With r2SCAN+rVV10, we obtain for P2S7 (P21/c) a calculated min. direct gap of 2.31 eV.

With r2SCAN, we obtain for SrHfO3 (Pnma) a volumetric mass density of 7.64 g/cm³, an energy above the convex hull of competing phases of -49 meV atom⁻¹ and a cohesive energy (E_coh) of 6.99 eV/atom. In the lab, it shows a density of 7.6 g/cm³ (orthorhombic perovskite).

With r2SCAN, we obtain for tetragonal Ti6CuGa (P-4m2, no. 115) a volumetric mass density of 5.53 g/cm³, an energy above the convex hull of competing phases of 24 meV atom⁻¹, a cohesive energy (E_coh) of 4.55 eV/atom and a Fermi-level density of states of 0.94 per eV per atom.

With r2SCAN, we obtain for hexagonal HfNbMn3Al (P63mc, no. 186) a bulk modulus B of 97 GPa.

With r2SCAN, we obtain for orthorhombic Ti2VCoZnSi (Cmcm, no. 63) a Fermi-level density of states of 0.56 per eV per atom.

Calculations on triclinic C28H26O4N8S14 (P-1, no. 2) with HSE06+D3 yield a calculated bandgap of 2.0 eV.

With r2SCAN, we obtain for orthorhombic Sr5C2Te (Pmm2, no. 25) a volume of 38 Å³/atom.

With r2SCAN+rVV10, we obtain for orthorhombic Nb2SiO7 (Cmcm, no. 63) (non-spin-polarized) a volumetric mass density of 4.28 g/cm³ and a cohesive energy (E_coh) of 6.71 eV/atom.